Computed values

| compound | symmetry | case | theory | remark | result |
|---|---|---|---|---|---|
| Li2AgIn | F-43m, #216 | - | GGA-PBEsol | without LO-TO splitting | highest zone-center phonon 353 cm-1 |
| InGaScAs3 | I4mm | - | GGA-PBE | - | volume 22.5 Å³/atom |
| CaF2-type nickel disilicide | - | +5.4% shear, axes [001] and [110] | GFN1-xTB (tight binding) | without LO-TO splitting | highest zone-center phonon 215 cm-1 |
| TlIn | Imma, #74 | - | PET-MAD-S 1.6 (machine-learned potential) | - | energy relative to the R-3m order 3.033 meV/atom |
| Ti4NbN5 | C2/m, #12 | - | PET-OMAD-S (machine-learned potential) | - | formation energy -1.81 eV/atom |
| MoSSe | - | 2D sheet, strained +1% along both in-plane axes | Stillinger-Weber (force field) | - | energy relative to the unstrained cell 2.382 meV/atom; mean in-plane stress, positive in tension 1.244 N/m |
| arsenic trisulfide | - | 2D sheet, uniaxial ΔL/L_0 = +2% along the in-plane direction orthogonal to a shortest lattice vector | PBE+D3(BJ) | - | electron affinity 3.42 eV |
| HfSeTe | - | sheet, on the lattice of VSeTe | MS2 | - | density of states within about 0.2 eV of the Fermi level 0.822 states/eV per atom |